Formula	Space group	Case	Method	Remark	Result
trigonal Mo3Co2NiSi3	P3m1	-	mBEEF	doubtful: it includes the strain energy of another functional's geometry	formation energy 0.1 eV/atom
C2H9N4Te4P	Cc	-	LDA	-	theoretical smallest direct gap 0.925 eV
HfV2C2	R-3m	+3% uniaxial strain along [11-20]	r2SCAN	-	lattice constant c 21.40 Å; density 8.581 g/cm³; mean distance to the nearest neighbour 2.074 Å; shortest distance from V to its first shell of neighbours 2.024 Å; longest distance from V to its first shell of neighbours 2.062 Å; mean transverse strain -0.626 %
rhombohedral IrCoNi2Si8	R-3m	at a pressure of 6 GPa	PBEsol	-	volume 13 Å³/atom
orthorhombic Ge2H6O2Te	Cmcm	-	r2SCAN+D3(BJ)-ATM	-	volume 14 Å³/atom
trigonal CdZnSe2	P3m1	-	PBEsol	-	lowest optical phonon at the zone centre (negative if imaginary) 38.91 cm⁻¹
B2S2O9	C2	at 6 GPa	PBEsol+D3(BJ)	-	electron effective mass 0.80 m_e
CeRuSbO	P4/nmm	on the lattice of CeRuAsO	r2SCAN	-	density of states within about 0.2 eV of the Fermi level 0.687 states/eV per atom; spin polarisation near the Fermi level 51.16 %; shear modulus (Hill average) 58.61 GPa; Young's modulus (Hill average) 152.7 GPa; elastic constant C11 231.1 GPa; elastic constant C12 132.8 GPa